First-principles data

## rhombohedral BaCaIrGa(11-20) surface in R3m, 6.5 Å film
PET-OMat-S (machine-learned potential) results
specific surface energy: 0.53 J/m2

## OsAl2 in I4/mmm, (100) surface, 9.5 Å film
r²SCAN results
specific surface energy: 2.99 J/m2

## tetragonal Sr3YZn4(110) surface in P4/mmm, 5.3 Å film
GGA-PBEsol results
specific surface energy: 0.69 J/m2

## rhombohedral In3AlN4(11-20) surface in R-3m, 6.4 Å film
r²SCAN results
specific surface energy: 1.68 J/m2

## orthorhombic NiAu6Cu5(001) surface in Immm, 17.9 Å film
GGA-PBEsol results
specific surface energy: 1.42 J/m2

## Sc3SiSe2 in C2/c, (010) surface, 5.7 Å film
TM results
remark: doubtful: it includes the strain energy of another functional's geometry
specific surface energy: 1.70 J/m2

## monoclinic RuBiAs(001) surface in P21/c, 9.0 Å film
rev-vdW-DF2 results
remark: doubtful: it includes the strain energy of another functional's geometry
specific surface energy: 1.13 J/m2

## CdS in R3m, (11-20) surface, 10.3 Å film
HSEsol results
remark: doubtful: it includes the strain energy of another functional's geometry
specific surface energy: 0.44 J/m2

## Pt3Cu in R-3m, (10-10) surface, 5.5 Å film
N12 results
remark: doubtful: it includes the strain energy of another functional's geometry
specific surface energy: 2.00 J/m2

## IrPt3Sb8 in R-3, (0001) surface, 11.2 Å film
r2SCAN+rVV10+SOC results
remark: doubtful: it includes the strain energy of another functional's geometry
specific surface energy: 1.34 J/m2

## tetragonal Sc2AgGa(110) surface in P4/mmm, 9.3 Å film
HSE results
remark: doubtful: it includes the strain energy of another functional's geometry
specific surface energy: 1.28 J/m2

## wurtzite manganese telluride(11-20) surface, 4.4 Å film
GGA-PBEsol results
remark: not the ground state
specific surface energy: 0.34 J/m2

## cubic ZrRuCoGa(110) surface in F-43m, 4.3 Å film
LDA results
remark: doubtful: it includes the strain energy of another functional's geometry
specific surface energy: 2.11 J/m2

## tetragonal AgCuIn2Se4(100) surface in I-42m, 5.9 Å film
r2SCAN+D3(BJ) results
specific surface energy: 0.93 J/m2

## cubic LiScPdSn(110) surface in F-43m, 9.1 Å film
r2SCAN+D3(BJ) results
specific surface energy: 1.50 J/m2

## rhombohedral MgNiO3(0001) surface in R-3, 13.5 Å film
HSE results
specific surface energy: 0.89 J/m2

## ScTaGa in P4/nmm, (100) surface, 9.7 Å film
r²SCAN results
specific surface energy: 2.08 J/m2

## rhombohedral Ti2Mo5(0001) surface in R-3m, 6.4 Å film
PET-MAD-S 1.6 (machine-learned potential) results
specific surface energy: 3.57 J/m2

## tetragonal Ag3Cu7(110) surface in P4mm, 5.8 Å film
MEAM (force field) results
specific surface energy: 1.11 J/m2

## tetragonal LaSc5Zn4(110) surface in P4/mmm, 9.4 Å film
MACE-MPA-0 (machine-learned potential) results
specific surface energy: 1.12 J/m2

## Pt3Au2Cu4 in C2/m, (100) surface, 8.0 Å film
GGA-PBEsol results
specific surface energy: 1.91 J/m2

## monoclinic Nb2CoSi2(010) surface in C2/m, 7.3 Å film
MACE-MPA-0 (machine-learned potential) results
specific surface energy: 2.49 J/m2

## LaScPd2Ga2 in P-3m1, (10-10) surface, 15.4 Å film
r2SCAN+SOC results
specific surface energy: 1.54 J/m2

## monoclinic CoNi2Se4(001) surface in C2/m, 15.9 Å film
r²SCAN results
specific surface energy: 1.00 J/m2